formula  symmetry  case  theory  transverse elastic wave velocity in the polycrystal [km/s]  Debye temperature Θ<sub>D</sub> from the average sound velocity [K]  observed
InGaAl2O6  Cm  -  GGA-PBEsol  3.741  561.3  -
YN (yttrium nitride)  P6<sub>3</sub>/mmc, #194  optimized from the NiAs prototype  r²SCAN+rVV10  4.076  547.7  -
2H-silicon carbide  P6<sub>3</sub>mc, #186  hexagonal wurtzite as starting point  GGA-PBEsol  7.580  1140  SiC (adamantine): Debye temperature = 1185 K (single crystal); SiC (phase not stated): transverse speed of sound = 7220 m/s, or 7.22 km/s (ceramic, sintered, high density plate, ultrasound)
HfWN2  Ama2  -  PET-MAD-S 1.6 (machine-learned potential)  3.846  570.6  -